At the MACE-MPA-0 (machine-learned potential) level, a (0 0 1)-oriented ScGa2AlO6 surface in C2/c (10.3 Å thick film) shows a surface energy per unit area of 1.25 J/m2. According to PBEsol, a (0 1 0)-oriented HfNbCoSi2 surface in C2/m (5.7 Å thick film) has a surface energy per unit area of 2.74 J/m2. According to MACE-MPA-0 (machine-learned potential), a (0 0 1)-oriented monazite-type strontium selenate surface (3.5 Å thick film) has a surface energy per unit area of 0.39 J/m2. According to WC, a (11-20)-oriented Y2CF2 surface in P-3m1 (7.3 Å thick film) (remark: doubtful: it includes the strain energy of another functional's geometry) has a surface energy per unit area of 1.55 J/m2. According to r2SCAN, a (0 0 1)-oriented Ti5NbZn6 surface in Immm (11.9 Å thick film) (remark: doubtful) has a surface energy per unit area of 1.78 J/m2. According to PET-OMat-S (machine-learned potential), a (10-10)-oriented NbMoSi surface in P-62m (11.9 Å thick film) has a surface energy per unit area of 2.49 J/m2. According to r2SCAN, a (0 0 1)-oriented Ru5PdGa6 surface in Immm (6.4 Å thick film) has a surface energy per unit area of 1.88 J/m2. At the PET-MAD-S 1.6 (machine-learned potential) level, a (1 1 0)-oriented Pd3CuIn2 surface in P4/mmm (6.9 Å thick film) shows a surface energy per unit area of 1.00 J/m2. According to PBEsol, a (0 1 0)-oriented TaNbP2 surface in Pc (4.7 Å thick film) has a surface energy per unit area of 2.33 J/m2. According to PET-MAD-S 1.6 (machine-learned potential), a (0001)-oriented ScPt2Zn2Ga2 surface in R-3m (13.8 Å thick film) has a surface energy per unit area of 1.22 J/m2. According to HSE03, a (1 1 0)-oriented Zr2InAl surface in Pmmm (10.0 Å thick film) (remark: doubtful: it includes the strain energy of another functional's geometry) has a surface energy per unit area of 1.49 J/m2. According to MACE-MPA-0 (machine-learned potential), the (001) surface of FeCoNi3 in Cmcm (3.5 Å film) has a surface energy per unit area of 2.17 J/m2. At the r2SCAN+D3(BJ) level, a (0 1 0)-oriented Ti6TaIn5 surface in Cmmm (13.1 Å thick film) shows a surface energy per unit area of 1.66 J/m2. According to r2SCAN, a (1 0 0)-oriented VZnGa2 surface in I-4m2 (7.3 Å thick film) (remark: doubtful: it includes the strain energy of another functional's geometry) has a surface energy per unit area of 1.88 J/m2. According to r2SCAN, a (1 1 0)-oriented IrCo7Ni2 surface in C2/m (9.8 Å thick film) has a surface energy per unit area of 2.58 J/m2. At the PBEsol level, a (11-20)-oriented Fe2PtNi surface in R-3m (6.5 Å thick film) shows a surface energy per unit area of 2.30 J/m2. According to MACE-MPA-0 (machine-learned potential), a (1 0 0)-oriented TiAl3-type VPt3 surface (3.8 Å thick film) has a surface energy per unit area of 1.98 J/m2. According to PBEsol, the (100) surface of Pd8SnAs2 in P-1 (4.5 Å film) has a surface energy per unit area of 1.32 J/m2. According to PBEsol, a (1 0 0)-oriented Cu4Al surface in P2_1/m (8.4 Å thick film) has a surface energy per unit area of 1.83 J/m2. According to PBEsol, the (010) surface of In2PAs in Pmc21 (7.3 Å film) has a surface energy per unit area of 0.48 J/m2. According to LDA, a (1 0 0)-oriented YSc2Sb3 surface in I4/mmm (6.3 Å thick film) (remark: doubtful: it includes the strain energy of another functional's geometry) has a surface energy per unit area of 1.35 J/m2. At the HSE06 level, a (1 1 0)-oriented cobalt phosphosulphide surface in Pmn2_1 (13.3 Å thick film) (remark: doubtful: it includes the strain energy of another functional's geometry) shows a surface energy per unit area of 1.15 J/m2. According to LDA, a (0 1 0)-oriented Sc3AsTe surface in P2_1/m (3.9 Å thick film) (remark: doubtful: it includes the strain energy of another functional's geometry) has a surface energy per unit area of 1.25 J/m2. According to HSE06, a (11-20)-oriented LaAuGe surface in P-6m2 (8.8 Å thick film) (remark: doubtful: it includes the strain energy of another functional's geometry) has a surface energy per unit area of 1.17 J/m2.